La2Pd3Al4Si (P-4m2) by r2SCAN -> lightness in the CIE L*a*b* color space 80, colour parameter a* -1, CIELAB b* 4, CIE 1976 a,b chroma 4